Calculated properties

| crystal | space group | system | method | remark | result | lab value |
|---|---|---|---|---|---|---|
| intermetallic CoRh4 | I4/m | keeping the IrRh4 lattice | DFT-PBEsol | - | mean density of states in a window of roughly ±0.2 eV centred on E_F 1.448 states/eV per atom; DOS spin polarization near E_F -3.54 %; G_VRH 129.6 GPa; Hill Young's modulus E_H 323.0 GPa; elastic tensor component C11 362.9 GPa; elastic tensor component C12 124.9 GPa | - |
| β-quartz silica | - | - | DFT (LDA) | - | enthalpy of formation -3.1 eV/atom | SiO2 (alpha quartz, P3121): formation enthalpy = -910.7 kJ/mol (single crystal, 298.15 K) |
| Ni2Si (dinickel silicide) | Fm-3m | keeping the Pd2Si lattice | DFT-PBEsol | - | mean density of states in a window of roughly ±0.2 eV centred on E_F 0.836 states/eV per atom; mean carrier speed at the Fermi energy 3.946 10⁵ m/s; max. atomic spin moment m_s 0.000 μ_B | - |
| Ba2BiSb3O8 | Cm | - | PBEsol+D3 | - | CBM effective mass 1.91 mₑ | - |
| NbTiW4CN5 | Pm | - | r2SCAN+rVV10 | - | mean density of states in a window of roughly ±0.4 eV centred on E_F 0.302 states/eV per atom | - |
| CsBi2 | Fd-3m | - | DFT (LDA) | doubtful: the k-mesh, or the interpolation on it, may be too coarse | mean density of states in a window of roughly ±0.2 eV centred on E_F 0.338 states/eV per atom | - |
| SmAsO4 (samarium arsenate) | I4_1/a | - | HSE12 | - | magnetization M 0.8 Bohr magnetons per atom | - |
| U3ReO12 | Im-3m | +2.25% biaxial strain in the (110) plane, other dimensions held | DFT-HSE06 | - | max. atomic spin moment m_s 0.264 μ_B | - |
| cadmium mercury zinc oxide CdHgZn4O6 | P3m1 | - | B1WC | - | calculated lowest direct bandgap 0.291 eV | - |
| GaAl3P2Sb2 | Amm2 | uniaxial strain ε = -3% along [001] | PET-MAD-S 1.6 (machine-learned potential) | - | mean atomic volume 24 Å³ per atom | - |
| BiSbSe3 | C2/m | - | PBEsol+D3 | - | calculated bandgap 0.4 eV | - |
| intermetallic Cu4ZnAl | C2/m | - | DFT-PBEsol | - | bulk modulus 146 GPa | - |
| intermetallic Mn3Fe2Co | Cm | - | DFT-PBEsol | - | cell length a 8.821 Å; b-axis length 2.756 Å; unit-cell parameter c 5.560 Å; crystallographic density D_x 8.682 g/cm3; average distance from each atom to its closest neighbor 2.384 Å; angle β between the conventional lattice vectors a and c 108.3 deg | - |
| intermetallic Pd3Pt2Ni3 | R3m | ferromagnetic | DFT-r2SCAN | - | magnetization M 0.5 Bohr magnetons per atom | - |
| C16H22Br6F2N2Si | P-1 | - | SevenNet-l3i5+D3(BJ) (machine-learned potential) | - | wavenumber of the lowest-lying optical phonon at the Brillouin zone centre (negative if imaginary) 17.91 1/cm | - |
| Ta12Cu3Ni | I4/mmm | - | MACE-MPA-0 (machine-learned potential) | - | mean atomic volume 17 Å³ per atom | - |
| Ag2InAsS4 | I-4 | - | DFT-HSE06 | - | enthalpy of formation -0.2 eV/atom | - |
| TaTi5C4 | P3m1 | - | r2SCAN+D3(BJ)-ATM | - | magnetization M 0.1 Bohr magnetons per atom | - |
| lead magnesium selenide Pb2MgSe3 | Immm | - | WC | doubtful: it includes the strain energy of another functional's geometry | enthalpy of formation -0.8 eV/atom | - |
| barium lanthanum oxide Ba2La2O5 | P2_1/c | (001) in-plane biaxial strain of +1.5%, no out-of-plane cell relaxation | PET-OMat-S (machine-learned potential) | - | E(ε) − E(0) 4.024 meV/atom; mean in-plane stress σ_∥ (positive = tensile) 2.193 GPa | - |
| Hf2WC2N | Imm2 | - | DFT-PBEsol | - | mean atomic volume 11 Å³ per atom | - |
| tin cadmium zinc selenide SnCdZnSe3 | Imm2 | - | DFT-PBEsol | - | mean atomic volume 29 Å³ per atom | - |
| Ce4Pt3GeIn2 | Amm2 | - | DFT-PBEsol | - | wavenumber of the lowest-lying optical phonon at the Brillouin zone centre (negative if imaginary) 60.72 1/cm | - |
| Mn2FePtNi8 | Cm | +1.6% biaxial strain in the (100) plane, other dimensions held | DFT-PBEsol | - | magnetization M 1.2 Bohr magnetons per atom | - |
| Rb2CdPb | Cmcm | on the lattice of Cs2CdPb | DFT-PBEsol | - | G_VRH 4.56 GPa; Hill Young's modulus E_H 11.41 GPa; Poisson's ratio (Voigt–Reuss–Hill average) 0.252; polycrystalline longitudinal sound velocity 1.750 km s⁻¹; S-wave velocity of the polycrystalline material 1.008 km s⁻¹; Debye temperature Θ_D from the average sound velocity 93.40 K | - |
| SiGe5O12 | Cm | - | GW (G₀W₀@HSE06) | - | calculated bandgap 7.2 eV | - |
| MnGeSe4 | C2/m | alternating spin-up and spin-down (110) planes | r2SCAN+rVV10 | - | mean atomic volume 22 Å³ per atom | - |
| titanium palladium germanide TiPd4Ge3 | I4/mmm | - | DFT-HSE06 | without LO-TO splitting | highest-frequency Γ mode without LO–TO splitting 233 1/cm | - |
| niobium cobalt silicide NbCo3Si4 | R3 | - | PET-OMat-S (machine-learned potential) | - | elastic tensor component C44 57.55 GPa; Poisson's ratio (Voigt–Reuss–Hill average) 0.339; polycrystalline longitudinal sound velocity 6.221 km s⁻¹; S-wave velocity of the polycrystalline material 3.074 km s⁻¹; Debye temperature Θ_D from the average sound velocity 441.5 K | - |
| strontium calcium platinum antimonide SrCaPt4Sb4 | P4mm | +4.5% isotropic strain within the (001) plane | OFR2 | doubtful | mean density of states in a window of roughly ±0.2 eV centred on E_F 0.521 states/eV per atom; E(ε) − E(0) 21.16 meV/atom | - |
| LiIn2S3I | Cm | - | DFT-r2SCAN | - | enthalpy of formation -1.0 eV/atom | - |
| C6H8Br2N2Ni | P2/c | - | SOGGA | doubtful | hole effective mass (harmonic mean over directions) 2.741 mₑ | - |